DFT results

We ran optB88-vdW on rev-vdW-DF2 geometries on an ordered monolayer of the phosphonic acid C12H27O3P (R-PO(OH)2 → RPO3H* + H*, R = dodecyl, H* on a surface anion) on HfO<sub>2</sub>(-111) (monoclinic, clean surface) (remark: this kind of calculation missed its lab check; at one density or more, a proton has passed between the heads, so the equation gives their average form; at one density or more, protons moved, so the layer isn't quite the equation's product) and found that its coverage Γ with the lowest energy per adsorbed molecule (2.29 or 4.58) is 2.29 molecules/nm².
We ran BEEF-vdW on rev-vdW-DF2 geometries on an ordered monolayer of the amine C4H11N (R-NH2 → RNH2*, R = butyl) on bare monoclinic ZrO2(-111) (remark: this kind of calculation missed its lab check) and found that its coverage Γ with the lowest energy per adsorbed molecule (2.25 or 4.51) is 2.25 molecules/nm².